Calculated properties

When V2WC2 [#36] is calculated with SevenNet-l3i5 (machine-learned potential), the atomic volume is 10.4 Å^3/atom.

We ran PET-OMat-S (machine-learned potential) on Ag2CdSiSe2Te2 [#42] and found that its atomic volume is 29.4 Å^3/atom.

We ran PET-OMat-S (machine-learned potential) on Ni2Ge3 [C2/c] and found that its atomic volume is 15.8 Å^3/atom.

When Ca2HfNbSe6 [#123] is calculated with r2SCAN meta-GGA, the atomic volume is 26.6 Å^3/atom.